DFT results

Boltzmann equation in r²SCAN, with Si's mass set to 142.4 run on N5Na3Si3 in P-1, temperature: 300, mass of: Si, mass: 142.4 finished: average lattice thermal conductivity at 300 K (BTE, r2SCAN) with the atomic mass of one element changed = 8.24 W/(m K), largest principal value of the r2SCAN BTE lattice thermal conductivity tensor at 300 K with the mass of one element artificially altered = 10.97 W/(m K), lattice thermal conductivity along the least conductive direction at 300 K (BTE, r2SCAN, one element's atomic mass modified) = 5.96 W/(m K), ratio of κph along the most conductive direction to that along the least conductive at 300 K with one element assigned a different mass (Boltzmann transport, r²SCAN meta-GGA) = 1.84, isotopically pure average lattice thermal conductivity at 300 K (r2SCAN, BTE, one element's mass changed) = 8.29 W/(m K), average phonon linewidth-to-frequency ratio at 300 K from the r2SCAN Boltzmann transport equation with the mass of one element modified = 1.32 %
r²SCAN+rVV10 run on CrPS3 in C2/m finished: modulus of rigidity (G) = 15 GPa, Young's modulus (Y) = 39 GPa